Calculated properties

hexagonal AlNbZrC (space group #187) was studied in DFT-r2SCAN, where its atomic volume equals 16 Å^3/atom.
Te substituting for Ti in ilmenite NiTiO3 (space group R-3) (1 in 8) was studied in PBEsol+DMFT (remark: not the ground state), where its largest paramagnetic-state d-shell local moment at long times equals 1.868 μB and its largest instantaneous d-shell magnetic moment equals 1.907 μB.
Within HISS, the tetragonal GaZn2Co2(100) surface (space group #127) (d_slab = 8.8 Å) is found to have a density of electronic states g(E) within roughly 0.2 eV on either side of the Fermi level of 0.255 states/eV per atom, a spin polarization P close to the Fermi level of 15.43 % and a max. atomic spin moment ms of 1.885 μB.
the monoclinic SnZnAsSb(010) surface (space group #9) (d_slab = 8.6 Å) was studied in HISS+SOC (remark: doubtful: it includes the strain energy of another functional's geometry), where its γ_surf equals 0.6 J/m².
Within DFT-r2SCAN, trigonal Pt6Ca2Si3 (space group #157) is found to have a density of electronic states g(E) within roughly 0.4 eV on either side of the Fermi level of 0.359 states/eV per atom.
Within PET-OMat-S (machine-learned potential), Hf3Fe2In (space group P4/mmm) is found to have a lowest zone-center optical phonon frequency (negative if imaginary) of 47.73 cm^-1.
An Ag_{Hf} center in orthorhombic CoHfSi (space group #62) (1/8 substitution) was studied in DFT-HSE06, where its substitution energy equals 2.8 eV.
N substituting for O (3-fold site) in CaH2PbO2Br2 (space group Cm) (1 in 8) was studied in DFT-PBEsol, where its substitution energy equals 5.0 eV.
The (11-20) surface of KBaBi (space group P63/mmc) (12.1 Å film) was studied in HSE12s, where its electron affinity (EA) equals 2.4 eV.
Within DFT-r2SCAN, BaIrO3 (space group P63mc) (remark: doubtful: two programs disagree under PBEsol) is found to have a k (193 nm) of 1.290.
Within r²SCAN+D4, a P_{As} (q = 0) center (site 1 of 3) in orthorhombic Al7P2As5 (space group #44) (28-atom cell, chemical potentials of the pure elements) is found to have a defect formation enthalpy ΔHf of -0.2 eV.
the orthorhombic AlRu2Ce2(010) surface (space group #64) (d_slab = 9.9 Å) was studied in DFT-HSE06, where its calculated band gap equals 0.0 eV.
Within DFT-PBEsol, orthorhombic Co3Ir3MoNb (space group #38) is found to have a total magnetic moment per atom of 0.1 μB per atom.
The (001) surface of NbCo (space group Pnma) (10.0 Å film) was studied in HISS, where its E_vac − EF equals 3.9 eV.
The (110) surface of Ir2CoPt (space group P4mm) (3.8 Å film) was studied in DFT-PBEsol, where its γ_surf equals 2.9 J/m².
Within r²SCAN+SOC, the tetragonal AgYCa2(110) surface (space group #99) (d_slab = 10.3 Å) is found to have a density of electronic states g(E) within roughly 0.2 eV on either side of the Fermi level of 1.063 states/eV per atom.
Within DFT-PBEsol, the (10-10) surface of Zr6AlAs2 (space group P-62m) (6.3 Å film) is found to have a density of electronic states g(E) within roughly 0.2 eV on either side of the Fermi level of 1.425 states/eV per atom.
rhombohedral Ga6YLa2 (space group #166) was studied in SevenNet-0 (machine-learned potential), where its ΔHf equals -0.7 eV atom⁻¹.
A Ti_{Zr} (q = 0) center (site 3 of 4) in orthorhombic Ti3Zr5N4 (space group #25) (36-site supercell) was studied in DFT-r2SCAN, where its average outward displacement of the defect's nearest neighbors equals -0.081 Å and its largest atomic shift in the host crystal equals 0.105 Å.
A Va_{C} (q = 0) center (site 1 of 2) in monoclinic GeSiC (space group #8) (36-site supercell) was studied in DFT-HSE06, where its density of electronic states g(E) within roughly 0.4 eV on either side of the Fermi level equals 0.103 states/eV per atom.
A neutral Si vacancy (site 6 of 6) in SnSi3C (space group R3m) (40-atom cell) was studied in vdW-DF2, where its density of electronic states g(E) within roughly 0.4 eV on either side of the Fermi level equals 0.153 states/eV per atom.
A Hg_{Ag} center in monoclinic MnAg2F5 (space group #15) (1/8 substitution) was studied in DD-RSH-CAM, where its calculated widest band gap in the vicinity of the Fermi level equals 2.715 eV, its calculated energy gap between occupied and unoccupied states equals 2.715 eV, its net spin magnetic moment per cell equals 1 μB and its max. atomic spin moment ms equals 3.568 μB.
Within DFT-r2SCAN, a Cl_{i} (q = 0) center in trigonal NiMnCl6 (space group #162) (24-atom cell, chemical potentials of the pure elements) (remark: doubtful: it includes the strain energy of another functional's geometry) is found to have a defect formation enthalpy ΔHf of 1.2 eV.
Within DFT-PBEsol, orthorhombic Co3MoW2 (space group #25) is found to have a ΔHf of 0.1 eV atom⁻¹.